DFT results

When shandite-type Pd$_3$Pb$_2$S$_2$ is calculated with r2SCAN+rVV10, from the Fermi surface, the ⟨ħω_p⟩ is 1.87 eV.
We ran r2SCAN, from the Fermi surface on trigonal MoAlSi (space group P3$_2$12) and found that its ⟨ħω_p⟩ is 2.98 eV.